{"formula": "aqueous cleavage of the Si-O bond of Si-OH at a corner of the cube Si8O12, whose other corners bear H (a cluster model of SiO2) by HF with H3O⁺", "case": "associative reaction path, 1 M etchant as a preformed complex, 3 added explicit waters", "xc": "r²SCAN-D4/SMD//B3LYP-D4", "remark": "this method missed its lab check", "free energy of the pre-reaction complex with respect to the isolated reactants at 25 °C [kJ/mol]": 25.8, "Gibbs activation energy ΔG‡ of TS1 measured from the separate reactants (2 H transfers with formation of the Si-F bond, 25 °C) [kJ/mol]": 69.2, "ΔG for forming the first intermediate, an adduct, from the separate reactants at 25 °C [kJ/mol]": 42.3, "ΔG of the second intermediate vs. separated reactants (adduct, 25 °C) [kJ/mol]": 30.1, "Gibbs free energy of TS3 (Si-O bond cleavage) relative to the separated reactants at 25 °C [kJ/mol]": 61.4, "free energy of the product complex with respect to the isolated reactants at 25 °C [kJ/mol]": 14.9}